Computed values

According to r2SCAN, MnFeGa in P63/mmc has a magnetic moment per atom of 2.0 μ_B/atom.
At the r2SCAN level, a CoScTe(100) slab in F4̄3m, cubic (no spin) shows an E_surf of 1.5 J/m^2.